- clean (111) surface of copper, reaction HfCpCl3 → Hf(C5H5)Cl2* + Cl* (HfCpCl3 = trichloro(cyclopentadienyl)hafnium) at a full inhibitor layer of butanethiol (bound by BuSH → C4H9S* + ½ H2; 6.1 per nm²), less one molecule per cell,, 1.48 nm² of surface per supercell: optB88-vdW//r2SCAN+rVV10 (remark: not checked against measurements; a product has no bond to the surface, and might desorb) final-state energy with products adsorbed, relative to reactants at infinite separation 0.84 eV
- the gas-phase reaction GeCl3(acac) → GeCl3 + acac, acac: acetylacetonato: ωB97M-V//PBE0-D3(BJ) (remark: not checked against measurements) DH_298 (bond dissociation enthalpy) 287.1 kJ mol⁻¹, Gibbs free energy of reaction at 298 K and 1 bar 225 kJ mol⁻¹, Gibbs free energy of reaction at 500 K and 1 bar 181 kJ mol⁻¹, Gibbs free energy of reaction at 700 K and 1 bar 138 kJ mol⁻¹